First-principles data

r2SCAN+rVV10 predicts that a freestanding (100)-oriented ZrO2 thin film 6 cation layers thick, cut from the ferroelectric orthorhombic Pca2_1 phase (polar axis c, 1×2 cell, bare, doped with 1 Sn for Zr per 51 Å² cell, dopants in the second cation layer) (remark: not checked against measurements) has an avg. effective CN of Sn of 5.7, a mean distance from Sn to its bonded neighbours of 2.063 Å, an average q_Bader(Sn) of 2.56 e and a bond-vector change averaged over bonds far from the dopants of 0.01 Å.